Computed values

Formula, Space group, Case, Method, Remark, ω_max(Γ) [cm-1]
Gd3Te2Se, P-3m1, -, HSE, not the ground state; without LO-TO splitting, 187
PtPdSi4, P4/mmm, at 15 GPa, GGA-PBEsol, without LO-TO splitting, 472